Computed values

Crystal & Symmetry & Method & Calculated Eg^dir (G0W0+SOC) [eV] & Calculated G0W0+SOC direct–fundamental gap difference [eV] \\
\hline
ZnIn2SiN4 & I-42m & G0W0@r2SCAN (with r2SCAN's spin-orbit coupling added) & 2.40 & 0.18 \\
Sr8Sb5I & I-4 & G0W0@r2SCAN (with r2SCAN's spin-orbit coupling added) & 2.05 & 0.00 \\